We ran r2SCAN meta-GGA on an O atom (bonded to 3 In; 2.94 Å from the defect) at an O vacancy holding one H (charge -1; as H on metal; the missing O was bonded to 1 In, 1 Ga and 2 Zn; nearest metals In at 1.4 Å, In at 2.1 Å, In at 2.1 Å, Zn at 3.0 Å and Ga at 3.4 Å) in amorphous In-Ga-Zn oxide (In:Ga:Zn = 4:2:3) (remark: not checked against measurements; a learned potential made the glass; metals trap two of the electrons, and in HSE06 such forms are almost never as stable as charge +1; without the cell's charged background, about 0.2 eV higher per unit of positive charge; with the core hole its sign may differ) and found that its O 1s binding energy shift in the initial-state approximation, relative to the O mean in the pristine film is -0.39 eV and its change in the atom's initial-state O 1s binding energy on introducing the defect is -0.09 eV. When the gas-phase dissociative ionization e⁻ + SiH3(vinyl) → SiH2(vinyl) + H⁺ + 2 e⁻ is calculated with r²SCAN-D4//ωB97X-D3(BJ) (remark: not checked against measurements), the 0 K thermochemical threshold energy is 17.20 eV. We ran rev-vdW-DF2 on solid Rh(C16H27)(C2H4)2 (C16H27 has SMILES Cc1c(C(C)C)c(C(C)C)[c-](C)c1C(C)C) (molecular crystal, sp. gr. P21/c, Z(primitive) = 4) and found that its average Rh-C bond distance is 2.194 Å, its shortest intermolecular H···H distance is 2.21 Å, its closest approach of carbon and hydrogen atoms in different molecules is 2.89 Å and its shortest intermolecular C···C distance is 3.66 Å. When a C atom (in CH3Ga; bonded to 3 H and Ga) of the adsorbed product of the step O-H* + O-GaMe2* → (O)2GaMe* + CH4 (earlier: GaMe3 binds at O-H and loses Me as CH4) on a-InGaZnO4 (6.9 OH/nm²) (0.86 nm⁻² coverage) is calculated with r²SCAN ΔSCF on r²SCAN+rVV10 geometries (remark: not checked against measurements; one small patch, and a learned potential made the glass; the surface is metastable, as it has a lower form; the product may have lower forms), the C 1s core-level shift relative to C bonded to 3 H and Ga in gas-phase GaMe3 is -0.45 eV, the initial-state part of the C 1s shift (relative to C bonded to 3 H and Ga in gaseous GaMe3) is 0.41 eV and the final-state (screening) part of the C 1s shift (relative to C bonded to 3 H and Ga in gaseous GaMe3) is -0.86 eV. When O in place of one Rh atom 4.5 Å below the stepped Rh(211) surface (O relaxes off the site) is calculated with r²SCAN+rVV10 on rescaled rev-vdW-DF2 geometries (remark: the same calculation in rev-vdW-DF2 missed its lab check on pure metals; the slab may have a lower magnetic state), the incorporation energy of O in place of Rh (vs. gaseous H2O less H2 for O, crystalline Rh for the removed atom) is 3.63 eV. When a freestanding (111)-oriented ZrO2 thin film 5 cation layers thick, cut from the ferroelectric orthorhombic Pca2_1 phase (polar direction c, 46 Å² surface cell with 1 H⁺ attached to the negative face and 1 NH2⁻ to the positive face) is calculated with PBEsol on r²SCAN+rVV10 geometries (remark: not checked against measurements; sensitive to the arrangement of H), the vacuum level of the positively polarized surface relative to the negatively polarized surface is 0.03 eV. We ran ωB97M-V//ωB97X-D3(BJ) on gaseous GeH(SiH3) (name: hydrido(silyl)germanium) (remark: not checked against measurements) and found that its adiabatic ionization energy (rearranged cation) is 7.92 eV, its electron affinity (vertical) is 1.40 eV, its adiabatic electron affinity (EA_a) is 1.53 eV and its negative-ion vertical detachment energy is 1.60 eV. When a Ni_Al center in Al3Zr (I4/mmm) (Al site (4e) in the ZrAl3-type structure) is calculated with r2SCAN meta-GGA, the defect relaxation volume (200-site supercell) is -3.1 Å³, the distance from the point-defect atom to the closest aluminum atom is 2.55 Å, the off-center displacement of the Ni defect atom is 0.48 Å and the net atomic charge of the Ni defect atom from Bader analysis is -1.62 e. We ran r2SCAN meta-GGA on a C dangling bond (backed by three C, a C on a Si site of the top layer) with added F near the interface of SiO2 on the polar faces of 4H-SiC (model 4) (1.1 Å inside 4H-SiC from interface 1, SiO2/4H-SiC on the (0001) Si face) (remark: one site in one model; the site was built around H, so may be tight; a lower structure may be missing; not checked against measurements) and found that its energy gain on capture of a free F atom (positive if bound) without change of the charge state 0 is 4.53 eV, its energy gained on binding a free F atom with the Fermi level at the top of the 4H-SiC valence band is 3.49 eV, its F removal energy referenced to the free atom at E_F = (E_c + E_v)/2 of 4H-SiC (positive if bound) is 4.53 eV and its binding energy relative to an isolated F atom with the Fermi level at the conduction band minimum of 4H-SiC (positive = bound) is 4.53 eV. We ran HSE06 + Boltzmann transport with a constant mean free path on ZrRuSi (P-62m) (r2SCAN-relaxed structure) (remark: not checked against measurements) and found that its three-axis-averaged transverse orbital Δρ/ρ(0) at Bℓ = 100 T nm (ℓ the mean free path) is 1.7 %, its three-axis-averaged transverse orbital Δρ/ρ(0) at Bℓ = 1000 T nm (ℓ the mean free path) is 57 %, its relative resistivity change from orbital motion in a longitudinal magnetic field, averaged over three axes at Bℓ = 100 T nm is 0.66 % and its relative resistivity change from orbital motion in a longitudinal magnetic field, averaged over three axes at Bℓ = 1000 T nm is 13 %. When an In atom (bonded to 6 O at 2.05 to 2.39 Å) in a-InGaZnO (In:Ga:Zn = 3:2:1) (pristine structure from quench run 1) is calculated with r²SCAN with semicore states (remark: such values missed their lab check, which had only other elements; a learned potential made the glass), the ¹¹⁵In nuclear quadrupole coupling constant (C_Q) is -221 MHz. We ran r²SCAN+rVV10//rev-vdW-DF2 on NH* → H* + N* on Mo(321) (remark: the same calculation in rev-vdW-DF2 missed its lab check) and found that its forward barrier E_a,fwd, referenced to the adsorbed reactant is 1.05 eV. When the gas-phase dissociative ionization e⁻ + W(tBu)Cl5 → WCl5⁺ + tBu + 2 e⁻ is calculated with r²SCAN-D4//ωB97X-D3(BJ) (remark: not checked against measurements), the 0 K thermochemical threshold energy is 8.85 eV. We ran DFT (PBEsol) on the band of the Zn-S stretch of SH bonded to Zn (2 modes per cell) on sphalerite-type ZnS(110) with a 2:1 mix of molecular and dissociated (SH + H) H2S, totaling one molecule per surface Zn (cell area 1.2 nm²) and found that its intensity-weighted band center in the harmonic approximation is 294 cm-1. We ran PBE0-D3(BJ) on the gas-phase reaction Rh(acac)3 + NH3 → Rh(NH2)(acac)2 + Hacac (acac: acetylacetonato) and found that its modulus of the imaginary harmonic frequency of the transition structure is 314 cm-1, its N···H separation in the TS structure for the bond undergoing scission is 1.662 Å, its Rh···O separation in the TS structure for the bond undergoing scission is 2.106 Å, its transition-state O-H bond length (bond being formed) is 1.050 Å and its transition-state Rh-N bond length (bond being formed) is 1.985 Å. We ran PBEsol on r²SCAN geometries on the γ-line for a rigid shift of 1/3[-12-10] on the (10-11) plane of Ru (P6_3/mmc) (remark: not checked against measurements) and found that its unstable SFE with out-of-plane relaxation only is 1805 mJ/m².